MgRh₂Sb [#225]
functional: r2SCAN
mass density: 9.30 g/cc
energy relative to competing phases: 67 meV atom⁻¹
E_coh per atom: 4.33 eV atom⁻¹
density of states at the Fermi level: 0.54 per eV per atom